First-principles data

[DFT-r2SCAN] Sc₄PS₄ (I4/m, no. 87): Sc–P nearest-neighbor distance = 2.53 angstrom, Sc–S nearest-neighbor distance = 2.58 angstrom
[DFT-r2SCAN] Au₃Ir₂Hf₃ (P6̄2m, no. 189): Hf–Ir nearest-neighbor distance = 2.72 angstrom, d_NN(Au–Au) = 2.88 angstrom
[DFT-r2SCAN] YSc2Ni4Ge4 (Immm): Ni–Ge nearest-neighbor distance = 2.40 angstrom, Sc–Ge nearest-neighbor distance = 2.76 angstrom, Y–Ge nearest-neighbor distance = 2.87 angstrom
[DFT-r2SCAN] PdIr₂La₄ (C2/m, no. 12): La–Ir nearest-neighbor distance = 2.83 angstrom, Ir–Pd nearest-neighbor distance = 2.96 angstrom